Computed values

TiHfNbC3 in Imm2
functional: mBEEF
volume per atom: 11 Å³ per atom

AuPtIrTi in No. 47
functional: PBEsol
volume per atom: 15 Å³ per atom

TaCu$_{3}$S$_{3}$Te in No. 160
functional: PBEsol
bulk modulus B: 45 GPa

VZr$_{2}$HfN$_{4}$ in No. 10, same cell size and shape as HfZr$_{2}$TaN$_{4}$
functional: r2SCAN
magnetization M: 0.2 μB per atom

CrTiC$_{2}$ in No. 160
functional: SevenNet-0 (machine-learned potential)
volume per atom: 9 Å³ per atom

InTlNa$_{2}$Br$_{4}$ in No. 10, [100] axis strained uniaxially by +1.5%
functional: r2SCAN
wavenumber of the lowest-lying optical phonon at the Brillouin zone centre (negative if imaginary): 29.20 cm⁻¹

MgCaBa in No. 129
functional: HSE06
calculated energy gap: 0.0 eV

B4 magnesium selenide, biaxial ε$_{∥}$ = -4.5%, (10-10) plane
functional: HSE06
remark: without LO-TO splitting
top zone-centre optical mode: 304 cm⁻¹

ordered Cd$_{0.25}$Zn$_{0.25}$Hg$_{0.5}$S$_{0.25}$Te$_{0.75}$ in No. 38, biaxial ε$_{∥}$ = -2.4%, (001) plane
functional: HSE06
calculated direct band gap: 0.625 eV
energy difference ΔE with respect to the unstrained lattice: 6.078 meV/atom
average of the two in-plane principal stresses (tension taken as positive): -1.268 GPa

Cu$_{7}$Au in No. 225
functional: EAM (force field)
polycrystalline P-wave velocity: 3.695 km/s
polycrystalline transverse sound velocity: 1.582 km/s
Debye temperature derived from elastic moduli: 229.3 K

Pd5Ge7 in I4mm
functional: SevenNet-l3i5 (machine-learned potential)
bulk modulus B: 110 GPa

ordered Sc$_{0.5}$In$_{0.25}$Al$_{0.25}$N in No. 65
functional: PBEsol
remark: doubtful
mean high-frequency relative permittivity: 10.33
static refractive index n(0) averaged over directions: 3.215

MnFr$_{2}$I$_{2}$Cl$_{4}$ in No. 139, biaxial ε$_{∥}$ = -0.5%, (001) plane
functional: HSEsol
calculated energy gap: 0.8 eV

Sn$_{6}$SSe$_{3}$Te$_{2}$ in No. 25
functional: SevenNet-0 (machine-learned potential)
remark: without LO-TO splitting
top zone-centre optical mode: 176 cm⁻¹

BaBi2ZrO6 in R-3
functional: LDA
wavenumber of the lowest-lying optical phonon at the Brillouin zone centre (negative if imaginary): 59.97 cm⁻¹

ordered Cd$_{0.75}$Hg$_{0.25}$Se$_{0.5}$Te$_{0.5}$ in No. 156
functional: Stillinger-Weber (force field)
wavenumber of the lowest-lying optical phonon at the Brillouin zone centre (negative if imaginary): 34.13 cm⁻¹

FeLaRa$_{2}$O$_{6}$ in No. 225
functional: PBEsol
remark: not the ground state
wavenumber of the lowest-lying optical phonon at the Brillouin zone centre (negative if imaginary): 84.97 cm⁻¹

W$_{3}$Nb$_{2}$Ta in No. 123
functional: HSE06
volume per atom: 17 Å³ per atom

lanthanum fluoride selenide in No. 187
functional: LDA
remark: doubtful
mean high-frequency relative permittivity: 6.749
static refractive index n(0) averaged over directions: 2.598

HgCd$_{2}$S$_{2}$Te in No. 44
functional: MVS
m$_{e}$*: 0.15 m_e

Mn$_{3}$V$_{2}$ in No. 139, same cell size and shape as V$_{2}$Ru$_{3}$
functional: r2SCAN
remark: doubtful
magnetization M: 0.9 μB per atom

InIr$_{2}$Y$_{2}$ in No. 71
functional: r2SCAN
wavenumber of the lowest-lying optical phonon at the Brillouin zone centre (negative if imaginary): 81.40 cm⁻¹

Ga$_{3}$Co$_{4}$Fe in No. 123
functional: PBEsol
bulk modulus B: 203 GPa

Cs2Na3LiP2 in Pm
functional: PBEsol
formation energy from the elements: -0.3 eV per atom

ordered Sr$_{0.5}$Ca$_{0.5}$Mg$_{2}$InSn in No. 38
functional: PBEsol
wavenumber of the lowest-lying optical phonon at the Brillouin zone centre (negative if imaginary): 50.78 cm⁻¹

Ge3Si2C3 in Fmm2
functional: r2SCAN
formation energy from the elements: 0.3 eV per atom

SrSc2O4 in P21/m
functional: SevenNet-0 (machine-learned potential)
bulk modulus B: 116 GPa

Ga3Al2Bi5 in C2
functional: HSE06
calculated energy gap: 0.0 eV

ordered In$_{0.8}$Al$_{0.2}$P$_{0.8}$As$_{0.2}$ in No. 44
functional: HSE06
calculated direct band gap: 1.530 eV

ordered Cd$_{0.25}$Zn$_{0.75}$Te$_{0.25}$Se$_{0.75}$ in No. 6
functional: rSCAN
remark: doubtful: it includes the strain energy of another functional's geometry
formation energy from the elements: -0.7 eV per atom

altaite (lead telluride), +3.6% [111] uniaxial strain, lateral dimensions fixed
functional: SevenNet-0 (machine-learned potential)
wavenumber of the lowest-lying optical phonon at the Brillouin zone centre (negative if imaginary): 30.71 cm⁻¹

CdAu$_{2}$SiTe$_{4}$ in No. 82
functional: optB88-vdW
formation energy from the elements: -0.1 eV per atom